amorphous phase of In-Ga-Zn-O with 5:1:6 cation stoichiometry, H atom (neighbours Zn at 1.66 Å (which has 3 O), Zn at 1.79 Å (4 O); nearest O at 2.59 and 2.77 Å) at interstitial H (charge -1; as H on metal; nearest metals Zn at 1.7 Å, Zn at 1.8 Å, Zn at 2.9 Å, Zn at 2.9 Å and In at 3.1 Å) by r²SCAN (remark: such values missed their lab check, which had only other elements; a learned potential made the glass; usually not the lowest form at this charge) => nuclear quadrupole coupling constant C_Q of ²H 0.059 MHz, quadrupolar asymmetry 0.30
amorphous phase of In-Ga-Zn-O with 5:1:3 cation stoichiometry, H atom (of a hydroxyl; nearest O at 0.980 and 2.00 Å; its O has Zn at 1.98 Å (which has 4 O), In at 2.23 Å (6 O)) at interstitial H (charge -1; as a hydroxyl; nearest metals Zn at 2.4 Å, Zn at 2.5 Å, In at 2.7 Å, In at 3.0 Å and Zn at 3.1 Å) by r²SCAN (remark: such values missed their lab check, which had only other elements; a learned potential made the glass; it may ionize in a larger cell; metals trap two of the electrons, and in HSE06 such forms are almost never as stable as charge +1) => nuclear quadrupole coupling constant C_Q of ²H 0.250 MHz, quadrupolar asymmetry 0.03
amorphous Ga2O3, H atom (neighbours Ga at 1.62 Å (which has 3 O), Ga at 1.92 Å (4 O); nearest O at 2.61 and 2.64 Å) at an O vacancy holding two H (charge +2; as one H on metal and a hydroxyl; the missing O was bonded to 3 Ga; nearest metals Ga at 1.7 Å, Ga at 2.1 Å, Ga at 2.9 Å, Ga at 3.3 Å and Ga at 3.4 Å) by LAK on r2SCAN geometries (remark: such values missed their lab check, which had only other elements; a learned potential made the glass) => nuclear quadrupole coupling constant C_Q of ²H 0.070 MHz, quadrupolar asymmetry 0.34
a-In-Zn-O (cation ratio In:Zn = 5:1), H atom (neighbours In at 1.83 Å (which has 4 O), Zn at 2.16 Å (4 O); nearest O at 2.63 and 2.78 Å) at an O vacancy holding two H (charge 0; as two H on metals; the missing O was bonded to 3 In; nearest metals In at 2.0 Å, In at 2.1 Å, In at 2.2 Å, In at 3.3 Å and Zn at 3.3 Å) by LAK on r2SCAN geometries (remark: such values missed their lab check, which had only other elements; a learned potential made the glass) => nuclear quadrupole coupling constant C_Q of ²H 0.047 MHz, quadrupolar asymmetry 0.18
amorphous In-Zn oxide (In:Zn = 1:2), H atom (of a hydroxyl; nearest O at 0.967 and 2.26 Å; its O has In at 2.18 Å (which has 6 O), In at 2.19 Å (6 O)) at an O vacancy holding two H (charge +2; as one H on metal and a hydroxyl; the missing O was bonded to 2 In and 2 Zn; nearest metals Zn at 1.9 Å, In at 2.4 Å, Zn at 2.7 Å, In at 2.7 Å and Zn at 3.1 Å) by LAK on r2SCAN geometries (remark: such values missed their lab check, which had only other elements; a learned potential made the glass) => nuclear quadrupole coupling constant C_Q of ²H 0.297 MHz, quadrupolar asymmetry 0.06
amorphous phase of In-Ga-Zn-O with 3:2:1 cation stoichiometry, H atom (of a hydroxyl; nearest O at 0.972 and 2.31 Å; its O has Ga at 1.91 Å (which has 4 O), In at 2.34 Å (6 O)) at an O vacancy holding two H (charge +2; as one H on metal and a hydroxyl; the missing O was bonded to 2 In and 1 Ga; nearest metals In at 2.0 Å, In at 2.1 Å, Ga at 2.8 Å, Ga at 3.0 Å and Ga at 3.4 Å) by LAK on r2SCAN geometries (remark: such values missed their lab check, which had only other elements; a learned potential made the glass) => nuclear quadrupole coupling constant C_Q of ²H 0.283 MHz, quadrupolar asymmetry 0.06
amorphous In-Ga oxide (In:Ga = 1:5), H atom (neighbours Ga at 1.58 Å (which has 3 O), Ga at 1.75 Å (3 O); nearest O at 2.37 and 2.58 Å) at an O vacancy holding one H (charge +1; as H on metal; the missing O was bonded to 3 Ga; nearest metals Ga at 1.5 Å, Ga at 1.9 Å, Ga at 3.4 Å, Ga at 3.6 Å and Ga at 3.6 Å) by LAK on r2SCAN geometries (remark: such values missed their lab check, which had only other elements; a learned potential made the glass; includes a lasting rearrangement of the glass) => nuclear quadrupole coupling constant C_Q of ²H 0.100 MHz, quadrupolar asymmetry 0.20
amorphous Ga-Zn oxide (Ga:Zn = 5:1), H atom (of a hydroxyl; nearest O at 0.970 and 2.23 Å; its O has Ga at 1.87 Å (which has 5 O), Ga at 2.03 Å (4 O)) at interstitial H (charge -1; as a hydroxyl; nearest metals Ga at 2.4 Å, Ga at 2.6 Å, Ga at 2.7 Å, Zn at 3.0 Å and Ga at 3.2 Å) by r²SCAN (remark: such values missed their lab check, which had only other elements; a learned potential made the glass; metals trap two of the electrons) => nuclear quadrupole coupling constant C_Q of ²H 0.281 MHz, quadrupolar asymmetry 0.07
amorphous phase of In-Ga-Zn-O with 4:1:1 cation stoichiometry, H atom (of a hydroxyl; nearest O at 0.965 and 2.40 Å; its O has In at 2.28 Å (which has 6 O), In at 2.41 Å (6 O), In at 2.48 Å (6 O)) at interstitial H (charge +1; as a hydroxyl; nearest metals In at 2.7 Å, Zn at 2.7 Å, Zn at 2.8 Å, In at 2.8 Å and In at 2.9 Å) by LAK on r2SCAN geometries (remark: such values missed their lab check, which had only other elements; a learned potential made the glass) => nuclear quadrupole coupling constant C_Q of ²H 0.311 MHz, quadrupolar asymmetry 0.04
amorphous phase of In-Ga-Zn-O with 2:1:2 cation stoichiometry, H atom (of a hydroxyl; nearest O at 0.981 and 2.99 Å; its O has In at 2.16 Å (which has 5 O), In at 2.22 Å (5 O), Zn at 2.33 Å (5 O); H at 1.68 Å) at two interstitial H from a split H2 (charge 0; as one H on metal and a hydroxyl; the metals nearest to either H are Zn at 1.6 Å, In at 2.7 Å, In at 2.8 Å, Zn at 2.8 Å and In at 3.1 Å) by HSE06 on r2SCAN geometries (remark: such values missed their lab check, which had only other elements; a learned potential made the glass) => nuclear quadrupole coupling constant C_Q of ²H 0.257 MHz, quadrupolar asymmetry 0.04
amorphous phase of In-Ga-Zn-O with 1:3:6 cation stoichiometry, H atom (neighbours Ga at 1.61 Å (which has 3 O), Zn at 2.08 Å (4 O); nearest O at 2.59 and 2.67 Å) at an O vacancy holding one H (charge +1; as H on metal; the missing O was bonded to 2 Ga and 2 Zn; nearest metals Zn at 1.8 Å, Ga at 1.9 Å, Ga at 2.4 Å, Zn at 2.4 Å and Ga at 3.5 Å) by HSE06 on r2SCAN geometries (remark: such values missed their lab check, which had only other elements; a learned potential made the glass) => nuclear quadrupole coupling constant C_Q of ²H 0.067 MHz, quadrupolar asymmetry 0.17
amorphous phase of In-Ga-Zn-O with 1:1:2 cation stoichiometry, H atom (neighbours Zn at 1.63 Å (which has 3 O), In at 1.87 Å (5 O); nearest O at 2.48 and 2.49 Å) at interstitial H (charge -1; as H on metal; nearest metals Zn at 1.6 Å, In at 1.9 Å, Ga at 2.5 Å, Ga at 3.0 Å and Ga at 3.4 Å) by LAK on r2SCAN geometries (remark: such values missed their lab check, which had only other elements; a learned potential made the glass; usually not the lowest form at this charge; includes a lasting rearrangement of the glass) => nuclear quadrupole coupling constant C_Q of ²H 0.073 MHz, quadrupolar asymmetry 0.25
a-In-Zn-O (cation ratio In:Zn = 1:5), H atom (neighbours Zn at 1.68 Å (which has 3 O), In at 2.34 Å (4 O), In at 2.38 Å (5 O); nearest O at 2.61 and 2.89 Å) at an O vacancy holding two H (charge +2; as one H on metal and a hydroxyl; the missing O was bonded to 2 In and 2 Zn; nearest metals Zn at 1.8 Å, In at 2.4 Å, In at 2.4 Å, Zn at 2.8 Å and Zn at 3.6 Å) by LAK on r2SCAN geometries (remark: such values missed their lab check, which had only other elements; a learned potential made the glass) => nuclear quadrupole coupling constant C_Q of ²H 0.048 MHz, quadrupolar asymmetry 0.33
amorphous In-Ga-Zn oxide (In:Ga:Zn = 3:1:1), H atom (neighbours In at 1.75 Å (which has 4 O), Zn at 1.99 Å (4 O); nearest O at 2.41 and 2.51 Å) at an O vacancy with one H 2.2 Å away (charge -1; as H on metal; the missing O was bonded to 4 In; the metals nearest to the vacant site are In at 1.8 Å, In at 2.0 Å, In at 2.4 Å, In at 2.6 Å and In at 3.7 Å) by r²SCAN (remark: such values missed their lab check, which had only other elements; a learned potential made the glass; it may ionize in a larger cell; metals trap two of the electrons, and in HSE06 such forms are almost never as stable as charge +1) => nuclear quadrupole coupling constant C_Q of ²H 0.056 MHz, quadrupolar asymmetry 0.16
amorphous phase of In-Ga-Zn-O with 1:4:1 cation stoichiometry, H atom (neighbours Ga at 1.66 Å (which has 4 O), Zn at 1.91 Å (5 O); nearest O at 2.47 and 2.56 Å) at interstitial H (charge -1; as H on metal; nearest metals Ga at 1.7 Å, Zn at 1.9 Å, Ga at 2.5 Å, Ga at 2.6 Å and Ga at 3.2 Å) by HSE06 on r2SCAN geometries (remark: such values missed their lab check, which had only other elements; a learned potential made the glass; usually not the lowest form at this charge) => nuclear quadrupole coupling constant C_Q of ²H 0.058 MHz, quadrupolar asymmetry 0.08
amorphous phase of In-Ga-Zn-O with 2:1:3 cation stoichiometry, H atom (neighbours Ga at 1.55 Å (which has 3 O), Zn at 1.97 Å (4 O); nearest O at 2.46 and 2.68 Å) at an O vacancy with one H 2.2 Å away (charge -1; as H on metal; the missing O was bonded to 1 Ga and 2 Zn; the metals nearest to the vacant site are In at 1.6 Å, In at 1.8 Å, Ga at 2.5 Å, Zn at 2.6 Å and Zn at 3.2 Å) by HSE06 on r2SCAN geometries (remark: such values missed their lab check, which had only other elements; a learned potential made the glass; the structure isn't a minimum in HSE06; metals trap two of the electrons, and in HSE06 such forms are almost never as stable as charge +1; includes a lasting rearrangement of the glass) => nuclear quadrupole coupling constant C_Q of ²H 0.091 MHz, quadrupolar asymmetry 0.11
amorphous InGaZnO4, H atom (neighbours Zn at 1.78 Å (which has 3 O), Zn at 1.80 Å (3 O), Zn at 2.01 Å (4 O); nearest O at 2.47 and 2.65 Å) at an O vacancy holding one H (charge -1; as H on metal; the missing O was bonded to 1 Ga and 3 Zn; nearest metals Zn at 1.6 Å, Zn at 1.8 Å, Ga at 1.9 Å, Zn at 2.0 Å and In at 3.4 Å) by r²SCAN (remark: such values missed their lab check, which had only other elements; a learned potential made the glass; metals trap two of the electrons, and in HSE06 such forms are almost never as stable as charge +1; the sign means little, as η is near 1) => nuclear quadrupole coupling constant C_Q of ²H -0.032 MHz, quadrupolar asymmetry 1
a-Ga-Zn-O (cation ratio Ga:Zn = 1:1), H atom (neighbours Ga at 1.56 Å (which has 3 O), Zn at 2.09 Å (4 O); nearest O at 2.52 and 2.67 Å) at interstitial H (charge -1; as H on metal; nearest metals Ga at 1.6 Å, Zn at 2.1 Å, Ga at 2.9 Å, Zn at 3.0 Å and Zn at 3.3 Å) by r²SCAN (remark: such values missed their lab check, which had only other elements; a learned potential made the glass; usually not the lowest form at this charge) => nuclear quadrupole coupling constant C_Q of ²H 0.082 MHz, quadrupolar asymmetry 0.06
amorphous In2O3, H atom (neighbours In at 1.94 Å (which has 5 O), In at 2.08 Å (5 O); nearest O at 2.66 and 2.67 Å) at interstitial H (charge -1; as H on metal; nearest metals In at 1.9 Å, In at 2.1 Å, In at 2.9 Å, In at 3.3 Å and In at 3.4 Å) by LAK on r2SCAN geometries (remark: such values missed their lab check, which had only other elements; a learned potential made the glass; usually not the lowest form at this charge) => nuclear quadrupole coupling constant C_Q of ²H 0.052 MHz, quadrupolar asymmetry 0.09
amorphous phase of In-Ga-Zn-O with 1:2:1 cation stoichiometry, H atom (neighbours Ga at 1.61 Å (which has 3 O), Zn at 1.78 Å (3 O); nearest O at 2.45 and 2.56 Å; H at 2.23 Å) at an O vacancy holding two H (charge 0; as two H on metals; the missing O was bonded to 2 Ga and 1 Zn; nearest metals Zn at 1.7 Å, Ga at 1.9 Å, Ga at 2.1 Å, Ga at 3.1 Å and Zn at 3.3 Å) by HSE06 on r2SCAN geometries (remark: such values missed their lab check, which had only other elements; a learned potential made the glass) => nuclear quadrupole coupling constant C_Q of ²H 0.081 MHz, quadrupolar asymmetry 0.24
amorphous Ga-Zn oxide (Ga:Zn = 2:1), H atom (neighbours Ga at 1.68 Å (which has 3 O), Ga at 1.73 Å (3 O); nearest O at 2.69 and 2.82 Å) at an O vacancy holding one H (charge +1; as H on metal; the missing O was bonded to 3 Ga; nearest metals Ga at 1.6 Å, Ga at 2.2 Å, Ga at 2.7 Å, Zn at 3.2 Å and Ga at 3.5 Å) by LAK on r2SCAN geometries (remark: such values missed their lab check, which had only other elements; a learned potential made the glass) => nuclear quadrupole coupling constant C_Q of ²H 0.064 MHz, quadrupolar asymmetry 0.57
amorphous phase of In-Ga-Zn-O with 4:2:3 cation stoichiometry, H atom (neighbours Zn at 1.57 Å (which has 3 O), In at 2.08 Å (5 O); nearest O at 2.38 and 2.53 Å) at an O vacancy holding one H (charge -1; as H on metal; the missing O was bonded to 3 In and 1 Zn; nearest metals In at 2.0 Å, In at 2.0 Å, Zn at 2.3 Å, In at 2.7 Å and Zn at 3.2 Å) by HSE06 on r2SCAN geometries (remark: such values missed their lab check, which had only other elements; a learned potential made the glass; it may ionize in a larger cell; metals trap two of the electrons, and in HSE06 such forms are almost never as stable as charge +1) => nuclear quadrupole coupling constant C_Q of ²H 0.067 MHz, quadrupolar asymmetry 0.21
amorphous phase of In-Ga-Zn-O with 1:3:2 cation stoichiometry, H atom (neighbours Zn at 1.56 Å (which has 3 O), Ga at 1.92 Å (4 O); nearest O at 2.34 and 2.48 Å) at interstitial H (charge -1; as H on metal; nearest metals Zn at 1.6 Å, Ga at 1.9 Å, Ga at 2.7 Å, Zn at 2.7 Å and Zn at 3.6 Å) by HSE06 on r2SCAN geometries (remark: such values missed their lab check, which had only other elements; a learned potential made the glass; usually not the lowest form at this charge) => nuclear quadrupole coupling constant C_Q of ²H 0.067 MHz, quadrupolar asymmetry 0.36
a-In-Ga-O (cation ratio In:Ga = 2:1), H atom (neighbours Ga at 1.86 Å (which has 4 O), In at 1.89 Å (6 O); nearest O at 2.55 and 2.62 Å) at an O vacancy holding one H (charge -1; as H on metal; the missing O was bonded to 2 In and 1 Ga; nearest metals Ga at 1.9 Å, In at 2.1 Å, In at 2.3 Å, In at 3.2 Å and Ga at 3.3 Å) by HSE06 on r2SCAN geometries (remark: such values missed their lab check, which had only other elements; a learned potential made the glass; metals trap two of the electrons, and in HSE06 such forms are almost never as stable as charge +1) => nuclear quadrupole coupling constant C_Q of ²H 0.062 MHz, quadrupolar asymmetry 0.20